DFT results

Crystal & Symmetry & System & Method & Remark & Result \\
\hline
intermediate complex in the ligand exchange ScCl3 + AlI3 → ScCl2I + AlClI2 in the gas phase & - & spin singlet, original and newly formed bonds coexisting & ωB97X-D3(BJ) & - & entropy at 298 K and 1 bar relative to the separated reactants -159.5 J/(mol K); total Hirshfeld charge on the first reactant's atoms -0.05 e \\
F-terminated m-HfO2(-111) (18.3 F nm⁻²) & - & ligand transfer F* + Ga(CH3)3 → CH3* + GaF(CH3)2, which hands CH3 to a top Hf atom (originally bonded to 5 F and 3 O), 1.31 nm^2 surface supercell & transition-state theory on rev-vdW-DF2//r²SCAN+rVV10 & r2SCAN+rVV10 missed its lab check on barriers; a lower path may exist; the products lie above the transition state; the starting site has a lower form; the surface is metastable, as it has a lower form & log10 of the rate of crossing the barrier in s⁻¹ (from the gas at 1 Torr, per free site, 150 °C) -4.7; log10 of the rate of crossing the barrier in s⁻¹ (from the gas at 1 Torr, per free site, 250 °C) -3.9; log10 of the rate of crossing the barrier in s⁻¹ (from the gas at 1 Torr, per free site, 350 °C) -3.4; log10 of the rate constant of crossing the barrier in s⁻¹ (from the adsorbed state, 150 °C) 3.1; log10 of the rate constant of crossing the barrier in s⁻¹ (from the adsorbed state, 250 °C) 4.6; log10 of the rate constant of crossing the barrier in s⁻¹ (from the adsorbed state, 350 °C) 5.6 \\
SiMe3(OEt) adsorbed on Si(100)-(2×1), with one OH and one H on each dimer, and every OH on the same side of the row & - & adsorbed without dissociation, 0.85/nm² & rev-vdW-DF2//r²SCAN+rVV10 & not checked against measurements & adsorption energy (negative if bound) -0.71 eV \\
atomic H adsorbed on TiN(111), with a full layer of O in the places of the next N & - & at an adsorbate coverage of 1.08 per square nanometre & r²SCAN+rVV10 & not checked against measurements; an idealized termination & adsorption energy (negative if bound) -2.37 eV; adsorption energy (against half a free H2 molecule) -0.03 eV \\
a-SiO2 with 4.1 OH/nm² & - & reaction O-H* + SiMe3Cl → O-SiMe2Cl* + CH4 (first ligand exchange), periodic surface cell, 1.45 nm² & r²SCAN+rVV10 & one patch of a glass that a learned potential made & Bader charge of the reacting O atom at the transition state -1.57 e; Bader charge of the reacting H atom at the transition state 0.56 e; Bader charge of the reacting Si atom at the transition state 2.96 e; Bader charge of the reacting C atom at the transition state -0.66 e \\
O atom transfer from adsorbed MoO2Cl to the Si-terminated (112) surface of tetragonal MoSi2, leaving MoOCl* & - & - & RPBE//rev-vdW-DF2 & the surface itself rearranges; the saddle has no imaginary mode on a rigid slab & activation barrier from the adsorbed reactant 0.99 eV \\
In-Ga-Zn oxide (amorphous, 1:2:1 metal atomic ratio) & - & O atom (of a hydroxyl; neighbours In at 2.17 Å (which has 6 O), In at 2.21 Å (6 O), In at 2.63 Å (5 O); H at 0.972 Å; 0.97 Å from the defect) at an O vacancy holding two H (charge +2; as one H on metal and a hydroxyl; the missing O was bonded to 2 In, 1 Ga and 1 Zn; nearest metals Zn at 2.0 Å, Ga at 2.1 Å, In at 2.5 Å, In at 2.9 Å and Ga at 3.2 Å) & LAK ΔSCF on r²SCAN geometries & a learned potential made the glass; without the cell's charged background, about 0.2 eV higher per unit of positive charge & core-level O 1s binding-energy shift (relative to its element's mean in the defect-free film) 1.58 eV \\
decomposition of surface-bound CH3CH2CH2C to surface-bound CH2CH2CH2C and hydrogen adatom on Ir(111) & - & - & r²SCAN+rVV10//rev-vdW-DF2 & not checked against measurements & reaction energy (each species adsorbed separately) -0.17 eV \\
surface step H2O* + Cl* ⟶ HCl* + OH* on RuSi(110) with the CsCl structure and mixed Ru/Si termination & - & - & optB88-vdW//rev-vdW-DF2 & not checked against measurements & reaction energy (each species adsorbed separately) 0.38 eV \\
CuZr5Sb3 & P6_3/mcm & structure optimized with r2SCAN & HSE06 + Boltzmann transport with a constant mean free path & the same calculation in r2SCAN missed its lab check; so anisotropic that a polycrystal's value can lie far from the mean & ordinary weak-field Hall coefficient at 295 K (negative if electron-like) (field along a) 4.04 ×10⁻¹⁰ m³/C; ordinary weak-field Hall coefficient at 295 K (negative if electron-like) (field along c) -20.2 ×10⁻¹⁰ m³/C; ordinary weak-field Hall coefficient at 295 K (negative if electron-like) (averaged over directions) -4.05 ×10⁻¹⁰ m³/C \\
EtNH2 adsorbed on Si0.5Ge0.5(100)-(2×1), with one H on each dimer atom & - & adsorbed without dissociation, 0.82/nm² & r²SCAN+rVV10 & one random arrangement of the alloy & net Bader charge on the adsorbate -0.01 e; vacuum level shift on adsorption -0.24 eV \\
(La, Na) co-doped Ruddlesden-Popper Sr2TiO4 (2 La and 2 Na on Sr sites per 4 formula units) & - & lowest arrangement found, stress-free, space group Cmm2, the ideal Ruddlesden-Popper cell's axes a ≤ b & r²SCAN+rVV10 & not checked against measurements & lattice constant a 3.841 Å; lattice constant b 3.842 Å; lattice constant c 12.551 Å; volume per formula unit 92.59 Å³; mean bond angle at the anions that join octahedra 168.1 degrees \\
amorphous AlOF & - & reaction AlI3* → Al vacancy + AlI3(g) at a top Al atom (originally bonded to 4 F and 2 O), in a rebuilt form of the surface, 1.39 nm² cell & ωB97M-V//r²SCAN+rVV10 & not checked against measurements; a state may be metastable; one site of one small amorphous model & desorption energy of the etch product 3.90 eV \\
Pca2₁ ZrO2 with 6.25% Ti on the cation sites & - & (001) layer under equibiaxial strain of 0%, one Zr30Ti2O64 special quasi-random cell, domain-wall-free switching with interchange of spacer and polar sublayers & r²SCAN+rVV10 & - & mean travel of the anions relative to the cations 0.557 Å; effective charge of an anion over its travel -1.97 e \\
Pca2₁ HfO2 with 6.25% Ti on the cation sites & - & (001) growth plane, -3% biaxial strain, disorder represented by a single quasi-random Hf30Ti2O64 supercell & HSE06 on r²SCAN+rVV10 geometries & not checked against measurements & calculated band gap (counting any defect levels) 4.7 eV \\
non-crystalline InGaZnO4 & - & Zn atom (bonded to 4 O at 1.93 to 2.03 Å), quenched sample no. 5, free of defects & r²SCAN with semicore states & such values missed their lab check; a learned potential made the glass & quadrupole coupling C_Q of ⁶⁷Zn -21.6 MHz \\